First-principles data

r2SCAN with semicore states run on amorphous InGaZnO4 quenched at 270 K/ps, In atom (bonded to 6 O at 2.11 to 2.45 Å), undefected host, quenched structure no. 8 (remark: such values missed their lab check, which had only other elements; a learned potential made the glass) finished: ¹¹⁵In C_Q = -240 MHz